HSE06 hybrid DFT gives KLiRa7Ni7C16 (space group Pm) a theoretical smallest direct gap of 0.79 eV.
HSE06 hybrid DFT gives tetragonal LiLaOTe (space group No. 129) a theoretical smallest direct gap of 3.12 eV and a theoretical E_g^SOC of 2.66 eV.
HSE06 hybrid DFT predicts that monoclinic ScPaS4 (space group No. 12) has a theoretical smallest direct gap of 2.35 eV and a theoretical E_g^SOC of 2.24 eV.
HSE06 hybrid DFT gives YSF (space group P63/mmc) a theoretical smallest direct gap of 4.36 eV and a theoretical E_g^SOC of 3.53 eV.
HSE06 hybrid DFT gives rhombohedral tricalcium tellurate (Ca3TeO6) (space group No. 148) a theoretical smallest direct gap of 5.39 eV.
HSE06 hybrid DFT predicts that monoclinic NaAg2Mg2Ga3S8 (space group No. 7) has a theoretical smallest direct gap of 2.94 eV, a theoretical E_g^SOC of 2.92 eV, a D_calc of 3.48 g/cm^3 and a decomposition energy ΔE_d (compound minus competing phases) of 10 meV atom⁻¹.
HSE06 hybrid DFT predicts that rhombohedral nickel(II) stannate (NiSnO3) (space group No. 155) has a theoretical smallest direct gap of 3.06 eV, a D_calc of 6.75 g/cm^3 and a decomposition energy ΔE_d (compound minus competing phases) of 52 meV atom⁻¹.
SCAN gives monoclinic Al7O9N (space group No. 12) a theoretical smallest direct gap of 5.42 eV.
r²SCAN+U predicts that ilmenite-type CuVO3 (space group No. 148) has a theoretical smallest direct gap of 0.76 eV.
HSE06 hybrid DFT gives tetragonal NaGdSi2N4 (space group No. 82) a theoretical smallest direct gap of 4.98 eV.
HSE06 hybrid DFT gives rhombohedral Ge5O(AsO4)6 (space group No. 148) a theoretical smallest direct gap of 4.87 eV and a theoretical E_g^SOC of 4.87 eV.
r2SCAN meta-GGA predicts that Y2O2S (space group P63/mmc) has a theoretical smallest direct gap of 3.51 eV.